Computed values

* Sr2Zn2O2SeS (P3m1), electrons: r2SCAN + spin-orbit coupling maximum S²σ/τ at 300 K 2.4 ×10¹⁰ W/(m K² s), maximum S²σ/τ at 600 K 6.7 ×10¹⁰ W/(m K² s), maximum S²σ/τ at 900 K 11 ×10¹⁰ W/(m K² s)
* RbEu(SO4)2 (C2/c), calculated at 300 K: DFT-r2SCAN a-axis phonon thermal conductivity κph 0.62 W/m-K, b-direction phonon thermal conductivity kph 1.5 W/m-K, lattice thermal conductivity κl in the c direction 1.4 W/m-K